DFT results

Within r2SCAN, RbTlBeF4 (space group P21/m) is found to have an average partial charge on rubidium by Bader partitioning of 0.91 e, an average partial charge on thallium by Bader partitioning of 0.88 e, an average partial charge on beryllium by Bader partitioning of 1.78 e and an average partial charge on fluorine by Bader partitioning of -0.89 e.